Simulation summary

Formula, Space group, Functional, Result
SrPdCuAl, "R3m, no. 160", r2SCAN, elastic stiffness C11 128 GPa; elastic stiffness C12 57.8 GPa; elastic stiffness C13 26.9 GPa; elastic stiffness C33 89.5 GPa; elastic stiffness C44 15.5 GPa; elastic stiffness C14 -0.7 GPa
La2PdAg, P21/m, r2SCAN, elastic stiffness C46 1.5 GPa
AuSbSe, C2/c, r2SCAN+rVV10, elastic stiffness C46 -0.8 GPa
YAgCr2O8, "I-4, no. 82", r2SCAN, elastic stiffness C16 11.2 GPa
α-Hf2O(PO4)2, C2/m, r2SCAN, elastic stiffness C44 34.7 GPa; elastic stiffness C55 64.4 GPa; elastic stiffness C66 36.9 GPa; elastic stiffness C15 21.9 GPa; elastic stiffness C25 -8.6 GPa; elastic stiffness C35 40.7 GPa
As2OS2, "P1, no. 1", r2SCAN+rVV10, elastic stiffness C44 13.1 GPa; elastic stiffness C55 24.0 GPa; elastic stiffness C66 6.4 GPa; elastic stiffness C14 2.7 GPa; elastic stiffness C15 -2.5 GPa; elastic stiffness C16 -0.3 GPa
MgMn5O9F, "P1, no. 1", r2SCAN+U, elastic stiffness C44 34.0 GPa; elastic stiffness C55 89.5 GPa; elastic stiffness C66 34.7 GPa; elastic stiffness C14 12.8 GPa; elastic stiffness C15 7.3 GPa; elastic stiffness C16 0.1 GPa
Cs2Cu3TiF12, "P2_1/c, no. 14", r2SCAN, elastic stiffness C11 55.7 GPa; elastic stiffness C12 20.5 GPa; elastic stiffness C13 20.1 GPa; elastic stiffness C22 68.7 GPa; elastic stiffness C23 17.5 GPa; elastic stiffness C33 61.9 GPa